Crystal	Symmetry	System	Method	Remark	Result	experiment
orthorhombic Mo1 Nb1 P3 Ta1	No. 38	-	r²SCAN	-	unit cell dimension a 6.530 angstrom; b-axis length 3.293 angstrom; c lattice constant 17.17 angstrom; calculated density 8.325 g/cm³; ⟨dNN⟩ 2.492 angstrom; shortest Nb nearest-neighbour distance 2.520 angstrom	-
Hf3ScTi4Si8	Pm	+1.6% biaxial strain in the (001) plane	PET-OMat-S (machine-learned potential)	-	elastic strain energy 7.455 meV atom⁻¹; mean in-plane stress (negative in compression) 4.450 GPa	-
monoclinic Al2 Li1 Na1 O4	No. 12	[001]–[010] shear strain: +3.6%	SevenNet-l3i5+D3(BJ) (machine-learned potential)	without LO-TO splitting	highest-frequency Γ mode without LO–TO splitting 690 cm-1	-
hexagonal Mo1 Ru1	No. 187	-	GGA-PBEsol	-	V/N 14.3 Å³ per atom	-
hexagonal Co2 Ge1 Pd2 Si1	No. 187	pressurized to 4 GPa	GGA-PBE	-	calculated band-gap energy 0.00 eV	-
CuPt-ordered Ga2AsSb	-	-	PBEsol+D3	-	calculated band-gap energy 0.00 eV	GaAs0.5Sb0.5 (alloy, F-43m): band gap = 0.81 eV
trigonal Nb1 P2 Ta1	No. 164	-	PW91	doubtful: it includes the strain energy of another functional's geometry	formation enthalpy -0.72 eV atom⁻¹	-
Hf3Ta3BC5	Cm	+1.6% biaxial strain in the (001) plane	GGA-PBE	-	average DOS within approximately ±0.4 eV of the Fermi level 0.267 states/eV per atom	-
CsBrF6	R-3	-	GGA-PBE	-	calculated smallest valence-to-conduction band gap at the same k-point 4.077 eV	-
SnTe2	Fd-3m	-	PBE+D3(BJ)	-	V/N 31.7 Å³ per atom	-
tetragonal As1 Rb1 Se2 Sr3	No. 123	under biaxial strain of -3% in the (001) plane, other dimensions fixed	vdW-DF-cx	-	average DOS within approximately ±0.2 eV of the Fermi level 0.195 states/eV per atom; elastic strain energy 18.82 meV atom⁻¹; mean in-plane stress (negative in compression) -3.064 GPa	-
AgYO2	P63/mmc	-1% biaxial strain in the (11-20) plane	HSE06@PBE	-	calculated band-gap energy 4.00 eV	-
GeSi3O8	C2/m	+1.5% biaxial strain in the (010) plane	GGA-PBE	-	CBM effective mass 0.41 m_0	-
Hf4 S5 Se3	-	isolated sheet	HSE	-	calculated smallest valence-to-conduction band gap at the same k-point 1.604 eV	-
Mg3Zn2CdO6	P31m	-	PBEsol+U	without LO-TO splitting	highest-frequency Γ mode without LO–TO splitting 549 cm-1	-
hexagonal O6 Ti1 Y3	No. 189	biaxial ε∥ = +2%, (0001) plane	MACE-MPA-0 (machine-learned potential)	-	elastic strain energy 5.163 meV atom⁻¹; mean in-plane stress (negative in compression) 2.270 GPa	-